Simulation summary

Task: estimate the DFT-HSE06 result for chalcopyrite CuBSe2 (space group I-42d, tetragonal) (at 6 GPa).
Answer: computed E_gap 2.25 eV

Q: What does DFT-PBEsol give for the Mo-Pd compound Mo5Pd (space group P4/mmm, tetragonal)?
A: The computed E_gap is 0.00 eV.

Q: What does HISS give for C14H14N4S4 (space group P-1, triclinic)?
A: The computed E_gap is 1.00 eV.

Q: What does r2SCAN+D3(BJ) give for C20H17ClN2O4 (space group P1, triclinic) (at 1.5 GPa)?
A: The computed E_gap is 3.27 eV.

Task: estimate the DFT-HSE06 result for platinum tungsten sulfide (PtWS4) (space group R-3m, rhombohedral).
Answer: computed E_gap 0.00 eV

Q: What does DFT-r2SCAN give for cobalt iron silicide (Co2FeSi) (space group P4/mmm, tetragonal)?
A: The computed E_gap is 0.00 eV.

Q: What does B3LYP give for ordered Ge0.875Si0.125 (space group P-4m2, tetragonal) (-2.4% equibiaxial strain in (001), other strain components zero) (remark: doubtful: the k-mesh, or the interpolation on it, may be too coarse)?
A: The computed E_gap is 1.47 eV.

Task: estimate the DFT-HSE06 result for Zn2InAs2 (space group I4/mmm).
Answer: computed E_gap 0.00 eV

Task: estimate the DFT-HSE06 result for Cs4Rb4ZnHgBi4 (space group C2/m, monoclinic) (at 0.5 GPa).
Answer: computed E_gap 0.92 eV

Q: What does HISS+SOC give for UCd2O5 (space group C2/c) (+3% biaxial strain in the (001) plane)?
A: The computed E_gap is 4.40 eV.

Q: What does DFT-PBEsol give for cadmium mercury beryllium telluride (CdHgBeTe3) (space group I4mm, tetragonal) (at 1 GPa)?
A: The computed E_gap is 0.00 eV.

Q: What does DFT-r2SCAN give for the La-Co-Ru-Ni compound La2CoRu2Ni (space group C2/m, monoclinic)?
A: The computed E_gap is 0.00 eV.

Task: estimate the PBEsol+SOC result for the Mo-Pt-Co compound MoPt3Co2 (space group P-6m2, hexagonal).
Answer: computed E_gap 0.00 eV

Task: estimate the DFT-r2SCAN result for HfOS (space group P213) (+1.5% uniaxial strain along [001]).
Answer: computed E_gap 3.25 eV

Task: estimate the PBEsol+D3(BJ) result for famatinite-type Cu3AsSe4.
Answer: computed E_gap 0.00 eV
Experimentally, Cu3AsSe4 (I-42m) has a band gap of 0.88 eV (298 K).

Q: What does GW (G0W0 from r2SCAN) give for HgAl2O4 (space group P-42m)?
A: The computed E_gap is 3.60 eV.

Task: estimate the PBE0 result for sodium lithium oxide (NaLi5O6) (space group R32, rhombohedral).
Answer: computed E_gap 4.67 eV

Task: estimate the DFT-HSE06 result for La2Sn2O7 (space group Fd-3m) (+0.75% shear strain between [001] and [110]).
Answer: computed E_gap 4.48 eV
When unstrained La2Sn2O7 (cubic, Fd-3m) is measured, the optical gap is 3.93 eV (hydrothermal powder, 13 nm crystallites, from absorption edge, UV-vis diffuse reflectance).

Q: What does r2SCAN+D3(BJ) give for Al4SnGeTe2 (space group I-4) (-2.4% uniaxial strain along [110])?
A: The computed E_gap is 1.11 eV.

Task: estimate the r2SCAN50 result for SbSe2 (space group C2/m, monoclinic) (+1% (001) biaxial strain).
Answer: computed E_gap 3.32 eV

Q: What does DFT-HSE06 give for Na2AgTlF6 (space group R3)?
A: The computed E_gap is 2.96 eV.

Q: What does DFT-PBEsol give for manganese molybdenum nitride (Mn2MoN) (space group R-3m, rhombohedral) (remark: not the ground state)?
A: The computed E_gap is 0.00 eV.

Q: What does DFT-HSE06 give for LaFeO3 (lanthanum ferrite) (space group Imma, orthorhombic) (+1.6% (001) biaxial strain) (remark: doubtful)?
A: The computed E_gap is 1.85 eV.

Task: estimate the DFT-HSE06 result for hafnium tantalum aluminum carbide (Hf3TaAl2C2) (space group P-6m2, hexagonal).
Answer: computed E_gap 0.00 eV